Task: estimate the LDA result for Pb substituting for Li in Li4Ca2MgSi2N6 (C2/m) (1 in 12).
Answer: theoretical occupied-unoccupied gap 0.000 eV

Q: What does HSE06 give for a vanadium dopant on a cadmium site in rock-salt cadmium sulphide (Fm-3m, no. 225) (V doping level: 6.25%)?
A: The theoretical occupied-unoccupied gap is 0.780 eV, the net magnetic moment of the simulation cell (spin only) is 3 Bohr magnetons and the largest atomic spin magnetic moment is 2.693 Bohr magnetons.

Task: estimate the HLE16 result for the point defect Pa_U in AgBa3S6U (R-3c, no. 167) (substituted fraction x = 1/4).
Answer: theoretical occupied-unoccupied gap 0.760 eV

Q: What does HSE06 give for the point defect Co_Mo in scheelite-type calcium molybdate (I41/a, no. 88) (substituted fraction x = 1/4)?
A: The theoretical occupied-unoccupied gap is 2.068 eV, the net magnetic moment of the simulation cell (spin only) is 3 Bohr magnetons and the largest atomic spin magnetic moment is 1.891 Bohr magnetons.